Simulation summary

Calculations on the V_Zn-Si_Ga complex in indium gallium zinc oxide (P2/m, monoclinic) (Ga and Zn ordered in rows, charge -1, C1 symmetry) with r²SCAN yield a mean separation of the defect's silicon atom from 4 neighbouring oxygen atoms of 1.653 angstrom and a net integrated spin magnetization of 0 μ_B.